Simulation summary

Compound, Symmetry, System, Method, Remark, Result
lithium thiogallate (LiGaS2), Pmn2_1, "neutral S vacancy (V_S) (next to 3 Ga and 1 Li), cell size N_atoms = 32", DFT-PBEsol, -, average outward relaxation of the first-neighbor shell around the defect -0.010 angstrom; largest displacement magnitude among host-lattice atoms 0.718 angstrom
In4AlP3As2, Cm, "(010) surface, 6.2 Å film", DFT-PBEsol, -, VBM depth below vacuum 5.24 eV
gray antimony (Sb), -, "(11-20) surface plane, 8.8 Å thick film", DFT-PBE, -, DOS near EF (about ±0.2 eV) 0.223 states/eV per atom
zinc-blende AlP, F-43m, "(110) surface, 17.4 Å film", DFT-PBEsol, -, electron affinity (EA) 4.68 eV
ordered Sn0.25Ge0.75, R3m, "In substitutional on Sn (In_Sn), 25% In doping", DFT-r2SCAN, -, DOS near EF (about ±0.4 eV) 0.162 states/eV per atom
Mo6SnS8 Chevrel phase, -, -, revTPSS, doubtful, DOS near EF (about ±0.4 eV) 0.465 states/eV per atom
Hf2ZrWC4(010), C2/m, 4.8 Å thick film, DFT-r2SCAN, -, DOS near EF (about ±0.2 eV) 0.361 states/eV per atom
CrMoCN, P-6m2, "neutral Mo vacancy (V_Mo), 32-atom simulation cell, with respect to the elemental phases", PET-OMAD-S (machine-learned potential), -, formation energy 3.11 eV
TaMo3N4, C2/m, "W substituting for Mo (site 1 of 2), 8.33% W", DFT-r2SCAN, -, DOS near EF (about ±0.4 eV) 0.397 states/eV per atom
Th2S3-type Ti2O3, Pnma, "(100) surface, 15.8 Å film", MACE-MPA-0+D3(BJ) (machine-learned potential), -, E_surf 1.47 J/m^2
CoNi2Si6, P-3m1, "neutral Co-on-Si antisite (next to 3 Co, 1 Ni and 6 Si), 36-atom cell, from the pure elements", DFT-PBEsol, doubtful, formation energy 1.14 eV
CsCl-type ruthenium monosilicide(110), -, 6.1 Å thick film, DFT-r2SCAN, -, work function Φ 4.92 eV
Hf2Au(001), I4/mmm, 11.6 Å thick film, DFT-PBEsol, -, calculated band-gap energy 0.00 eV
ordered In0.5Al0.5P, P-4m2, "neutral interstitial P (P_i), cell size N_atoms = 32", r²SCAN+rVV10, doubtful, M_tot per cell 0.000 μB; largest atomic spin magnetic moment 0.000 μB
ordered SnSe0.5Te0.5(11-20), R-3m, 8.7 Å thick film, revPBE, -, VBM depth below vacuum 4.54 eV
gallium(II) sulfide (GaS), -, nanosheet, MS2, -, electron affinity (EA) 3.77 eV
WSSe, P-3m1, "sheet, 3 layers", PBE+D3(BJ), doubtful, electron affinity (EA) 4.26 eV
Si5C3Ge2(100), C2, 15.3 Å thick film, DFT-PBEsol, "doubtful: the cells may differ in a second way, such as a distortion that only some of them made, so their differences needn't come from the stated change", VBM depth below vacuum 4.72 eV
CaPbSnHfO6, Pmm2, -, DFT-PBE, -, E_form -2.37 eV/atom
CaCu4Pt, P-6m2, -, PET-OMAD-S (machine-learned potential), -, cell volume per atom 15.1 Å3/atom
Cu2InAlO4, P2/m, -, DFT-PBEsol, -, lattice parameter a 5.409 angstrom; b-axis lattice constant 3.060 angstrom; c 5.970 angstrom
HgCdSTe, P-4m2, "P substituting for S, 1 in 8", revPBE+D3(BJ), doubtful: it includes the strain energy of another functional's geometry, substitution energy 1.72 eV
Al4PAs2Sb, R3m, "(11-20) surface, 6.1 Å film", DFT-r2SCAN, -, calculated Eg (direct) 0.248 eV
LuTlPI, -, "S substituting for I in a sheet, 25% S", WC, doubtful, work function Φ 5.28 eV